Calculated properties

A Zn atom (bonded to 4 O; 1.61 Å from the defect) at an O vacancy (charge +2; the missing O was bonded to 1 In, 1 Ga and 2 Zn; nearest metals Zn at 1.6 Å, In at 2.3 Å, Zn at 2.3 Å, Ga at 2.7 Å and In at 3.4 Å) in amorphous InGaZnO4 cooled from the melt at 270 K/ps was studied in HSE06 on r²SCAN geometries (remark: such values missed their lab check; a learned potential made the glass), where its ⁶⁷Zn NQCC (C_Q) equals 20.4 MHz.
Within r²SCAN+rVV10//rev-vdW-DF2, Ru(C2H5)* dissociation to Ru(CH3CH)* + H* at the (0001) surface of ruthenium (remark: this method puts whole depositions too far uphill) is found to have a reaction energy E_rxn, non-interacting separate adsorbates of -0.25 eV.